DFT results

## EuPbS2 [R-3m, #166]
MACE-MPA-0 (machine-learned potential) results
formation energy from the elements: -1.3 eV/atom

## Si2TaTi [Cmmm, #65]
PET-OMat-S (machine-learned potential) results
formation energy from the elements: -0.4 eV/atom

## SnSSe [P21/m]
PET-MAD-S 1.6+D3(BJ) (machine-learned potential) results
formation energy from the elements: -0.5 eV/atom

## CHf4N3 [Pm-3m, #221]
PET-OMAD-S (machine-learned potential) results
formation energy from the elements: -1.8 eV/atom

## calcite-type CCdO3
DFT (r2SCAN) results
formation energy from the elements: -1.5 eV/atom
observed: formation enthalpy -750.6 kJ/mol (otavite, 298 K)

## PdAs2 [Pa-3]
DFT-PBEsol results
formation energy from the elements: -0.4 eV/atom

## CdMg3S3Se3Zn2 [P31m, #157]
PBEsol+D3(BJ) results
remark: doubtful: it includes the strain energy of another functional's geometry
formation energy from the elements: -1.0 eV/atom

## MoS4W, sheet
TPSS results
remark: doubtful: it includes the strain energy of another functional's geometry
formation energy from the elements: -0.8 eV/atom

## La2MgO6Ti [P2_1/c, #14]
SevenNet-0 (machine-learned potential) results
formation energy from the elements: -3.3 eV/atom

## MoS6W2 [Cm, #8]
PET-MAD-S 1.6+D3(BJ) (machine-learned potential) results
formation energy from the elements: -1.0 eV/atom

## LiBeP [P4/nmm]
SevenNet-l3i5+D3(BJ) (machine-learned potential) results
formation energy from the elements: -0.6 eV/atom

## In6SSe3Te2 [Cm, #8]
PET-OMAD-S+D3(BJ) (machine-learned potential) results
formation energy from the elements: -0.4 eV/atom

## ReS3SeV, sheet
MS2 results
remark: doubtful: it includes the strain energy of another functional's geometry
formation energy from the elements: -0.8 eV/atom

## NbW [Cmmm, #65]
DFT (LDA) results
formation energy from the elements: -0.1 eV/atom

## Cl4Cs3Rb [Im-3m, #229]
vdW-DF-cx results
formation energy from the elements: -2.4 eV/atom

## AsTl [F-43m, #216]
DFT-PBEsol results
remark: doubtful: it includes the strain energy of another functional's geometry
formation energy from the elements: 0.1 eV/atom

## CuS3Sc3Se2 [P-62m, #189]
MS2 results
remark: doubtful: it includes the strain energy of another functional's geometry
formation energy from the elements: -1.2 eV/atom

## InN2Sc [C2/m, #12]
PET-OMat-S (machine-learned potential) results
formation energy from the elements: -0.8 eV/atom

## InSbSeTe2 [R3m], sheet, 1 layer
DFT (r2SCAN) results
remark: doubtful: it includes the strain energy of another functional's geometry
formation energy from the elements: -0.3 eV/atom

## InGa2Al3As2P4 [P1]
optB88-vdW results
remark: doubtful: it includes the strain energy of another functional's geometry
formation energy from the elements: -0.5 eV/atom

## CaFI [P6_3/mmc, #194]
DFT (LDA) results
remark: doubtful: it includes the strain energy of another functional's geometry
formation energy from the elements: -2.9 eV/atom

## LaY3Sc4O12 [Pm]
SevenNet-0 (machine-learned potential) results
formation energy from the elements: -3.6 eV/atom

## BiSbSTe2 [C2/m]
DFT (LDA) results
remark: doubtful: it includes the strain energy of another functional's geometry
formation energy from the elements: -0.2 eV/atom

## Te2Zr [P-3m1, #164], sheet, 1 monolayer
PET-OMAD-S (machine-learned potential) results
remark: doubtful: it includes the strain energy of another functional's geometry
formation energy from the elements: -0.9 eV/atom